First-principles data

Compound & Symmetry & Case & Functional & Remark & Volume [Å³/atom] \\
\hline
Ni$_{2}$YB$_{2}$C & I4/mmm & (100) plane strained biaxially by -2.4% & CHGNet 0.3.0 (machine-learned potential) & - & 10.7 \\
Si$_{3}$GeC$_{4}$ & P$\bar{4}$3m & - & PET-OMAD-S (machine-learned potential) & - & 10.7 \\
ZrTiPt & P4/nmm & - & PET-OMat-S (machine-learned potential) & - & 18.1 \\
CSi$_{3}$ & P$\bar{6}$m2 & (0001) plane strained biaxially by +2.25% & HSE06 & - & 15.3 \\
MnMgSi & P4/nmm & - & rVV10 & not the ground state & 15.6 \\
BiMgSbF$_{12}$ & P1 & - & vdW-DF2 & - & 14.2 \\
Pt$_{4}$LaSr & C2/m & - & r2SCAN & - & 23.3 \\
Cu2Ga3 & P-3m1 & +2.25% uniaxial strain along [0001] & PBEsol & - & 15.0 \\
GaNi$_{2}$Cu$_{2}$Zr & Imm2 & (001) plane strained biaxially by +1% & PBEsol & - & 13.1 \\
Mg$_{2}$SiSn & I4/mmm & - & HISS+SOC & - & 20.3 \\
BiSbTe3 & P21/m & - & PET-OMAD-S (machine-learned potential) & - & 34.5 \\
ZrSHCl & R3m & uniaxial strain ε = -2.4% along [1$\bar{1}$00] & LDA & - & 15.6 \\